Calculated properties

When C5H7N5O2S (No. 14) is calculated with r²SCAN+rVV10 shifted to the HSE06 gap, the direct absorption onset at α = 1 μm⁻¹ is 4.15 eV, the theoretical excess of the optical onset over the energy gap is 0.02 eV, the direct absorption onset at α = 10 μm⁻¹ is 4.15 eV, the direct-transition absorption coefficient α(589 nm) is 0.00 per μm and the η_max of an ideal 0.5 μm thick solar cell (direct transitions only) is 0.0 %.
When C4H14Cl2N2 (P21/c) is calculated with r²SCAN+rVV10 shifted to the HSE06 gap, the direct absorption onset at α = 1 μm⁻¹ is 7.08 eV, the theoretical excess of the optical onset over the energy gap is 0.25 eV, the direct absorption onset at α = 10 μm⁻¹ is 7.26 eV, the direct-transition absorption coefficient α(589 nm) is 0.00 per μm and the η_max of an ideal 0.5 μm thick solar cell (direct transitions only) is 0.0 %.
We ran r²SCAN+rVV10 shifted to the HSE06 gap on Tl2RbCsCl4 (No. 10) and found that its direct absorption onset at α = 1 μm⁻¹ is 4.79 eV, its theoretical excess of the optical onset over the energy gap is 0.53 eV, its direct absorption onset at α = 10 μm⁻¹ is 5.32 eV, its direct-transition absorption coefficient α(589 nm) is 0.00 per μm and its η_max of an ideal 0.5 μm thick solar cell (direct transitions only) is 0.0 %.
When YBi3Mo2O12 (C2/c) is calculated with r²SCAN shifted to the HSE06 gap, the direct absorption onset at α = 1 μm⁻¹ is 3.99 eV, the theoretical excess of the optical onset over the energy gap is 0.06 eV, the direct absorption onset at α = 10 μm⁻¹ is 4.05 eV, the direct-transition absorption coefficient α(589 nm) is 0.00 per μm and the η_max of an ideal 0.5 μm thick solar cell (direct transitions only) is 0.0 %.
When V4SnO12 (No. 5) is calculated with r²SCAN shifted to the HSE06 gap, the direct absorption onset at α = 1 μm⁻¹ is 4.34 eV, the theoretical excess of the optical onset over the energy gap is 0.10 eV, the direct absorption onset at α = 10 μm⁻¹ is 4.59 eV, the direct-transition absorption coefficient α(589 nm) is 0.00 per μm and the η_max of an ideal 0.5 μm thick solar cell (direct transitions only) is 0.0 %.
When Nb2YRb3O8 (No. 164) is calculated with r²SCAN shifted to the HSE06 gap, the direct absorption onset at α = 1 μm⁻¹ is 6.04 eV, the theoretical excess of the optical onset over the energy gap is 0.10 eV, the direct absorption onset at α = 10 μm⁻¹ is 6.47 eV, the direct-transition absorption coefficient α(589 nm) is 0.00 per μm and the η_max of an ideal 0.5 μm thick solar cell (direct transitions only) is 0.0 %.
We ran r²SCAN+U shifted to the HSE06 gap on tetragonal CoBa2Si2O7 and found that its direct absorption onset at α = 1 μm⁻¹ is 4.80 eV, its theoretical excess of the optical onset over the energy gap is 0.09 eV, its direct absorption onset at α = 10 μm⁻¹ is 6.50 eV, its direct-transition absorption coefficient α(589 nm) is 0.00 per μm and its η_max of an ideal 0.5 μm thick solar cell (direct transitions only) is 0.0 %.
When MnTl3Na3Cl8 (No. 166) is calculated with r²SCAN+U+rVV10 shifted to the HSE06 gap, the direct absorption onset at α = 1 μm⁻¹ is 4.69 eV, the theoretical excess of the optical onset over the energy gap is 0.89 eV, the direct absorption onset at α = 10 μm⁻¹ is 4.86 eV, the direct-transition absorption coefficient α(589 nm) is 0.00 per μm and the η_max of an ideal 0.5 μm thick solar cell (direct transitions only) is 0.0 %.
When V2LaK2CsO8 (No. 11) is calculated with r²SCAN shifted to the HSE06 gap, the direct absorption onset at α = 1 μm⁻¹ is 5.35 eV, the theoretical excess of the optical onset over the energy gap is 0.02 eV, the direct absorption onset at α = 10 μm⁻¹ is 5.46 eV, the direct-transition absorption coefficient α(589 nm) is 0.00 per μm and the η_max of an ideal 0.5 μm thick solar cell (direct transitions only) is 0.0 %.
When Rb2CuGeCl5 (Cmc21) is calculated with r²SCAN+rVV10 shifted to the HSE06 gap, the direct absorption onset at α = 1 μm⁻¹ is 3.60 eV, the theoretical excess of the optical onset over the energy gap is 0.74 eV, the direct absorption onset at α = 10 μm⁻¹ is 4.90 eV, the direct-transition absorption coefficient α(589 nm) is 0.00 per μm and the η_max of an ideal 0.5 μm thick solar cell (direct transitions only) is 0.9 %.
We ran r²SCAN+U shifted to the HSE06 gap on Ba2CoO6H6 (No. 14) and found that its direct absorption onset at α = 1 μm⁻¹ is 5.68 eV, its theoretical excess of the optical onset over the energy gap is 0.91 eV, its direct absorption onset at α = 10 μm⁻¹ is 6.40 eV, its direct-transition absorption coefficient α(589 nm) is 0.00 per μm and its η_max of an ideal 0.5 μm thick solar cell (direct transitions only) is 0.0 %.
When OsC4O4Cl2 (No. 136) is calculated with r²SCAN+rVV10 shifted to the HSE06 gap, the direct absorption onset at α = 1 μm⁻¹ is 3.85 eV, the theoretical excess of the optical onset over the energy gap is 0.17 eV, the direct absorption onset at α = 10 μm⁻¹ is 3.90 eV, the direct-transition absorption coefficient α(589 nm) is 0.00 per μm and the η_max of an ideal 0.5 μm thick solar cell (direct transitions only) is 0.2 %.
We ran r²SCAN+U+rVV10 shifted to the HSE06 gap on Rb2AgCrCl6 (P-3m1) and found that its direct absorption onset at α = 1 μm⁻¹ is 3.23 eV, its theoretical excess of the optical onset over the energy gap is 0.10 eV, its direct absorption onset at α = 10 μm⁻¹ is 4.54 eV, its direct-transition absorption coefficient α(589 nm) is 0.00 per μm and its η_max of an ideal 0.5 μm thick solar cell (direct transitions only) is 2.0 %.
When KC2O2N5 (No. 2) is calculated with r²SCAN shifted to the HSE06 gap, the direct absorption onset at α = 1 μm⁻¹ is 3.50 eV, the theoretical excess of the optical onset over the energy gap is 0.07 eV, the direct absorption onset at α = 10 μm⁻¹ is 4.41 eV, the direct-transition absorption coefficient α(589 nm) is 0.00 per μm and the η_max of an ideal 0.5 μm thick solar cell (direct transitions only) is 1.2 %.
We ran r²SCAN+rVV10 shifted to the HSE06 gap on C2H10CeCl3O3 (No. 2) and found that its direct absorption onset at α = 1 μm⁻¹ is 6.73 eV, its theoretical excess of the optical onset over the energy gap is 2.09 eV, its direct absorption onset at α = 10 μm⁻¹ is 8.22 eV, its direct-transition absorption coefficient α(589 nm) is 0.00 per μm and its η_max of an ideal 0.5 μm thick solar cell (direct transitions only) is 0.0 %.
We ran r²SCAN shifted to the HSE06 gap on Hg2HF5 (No. 63) and found that its direct absorption onset at α = 1 μm⁻¹ is 3.53 eV, its theoretical excess of the optical onset over the energy gap is 0.69 eV, its direct absorption onset at α = 10 μm⁻¹ is 4.79 eV, its direct-transition absorption coefficient α(589 nm) is 0.00 per μm and its η_max of an ideal 0.5 μm thick solar cell (direct transitions only) is 0.8 %.